DFT results

## orthorhombic Co-Ni-Cu compound Co₃Ni₃Cu₂ [Pmn2₁], +1.5% [010]/[100] shear strain
GGA-PBEsol results
electronic density of states near the Fermi level (within about 0.4 eV): 1.148 states/eV per atom
spin polarisation of the electronic states near the Fermi level: -65.33 %
maximum local spin moment: 1.647 Bohr magnetons
total energy per atom referenced to zero strain: 0.571 meV per atom
shear component of the stress tensor: 1.149 GPa

## Cu2In2S3Te [C2], at 3 GPa
GGA-PBEsol results
atomic volume: 21.8 Å³/atom

## TaWTi3C5 [R3m]
r²SCAN results
formation energy from the elements: -0.81 eV atom⁻¹

## GaBP2 [P3m1], +1.6% biaxial strain in the (11-20) plane
evGW0@r2SCAN results
calculated minimum direct energy gap: 1.359 eV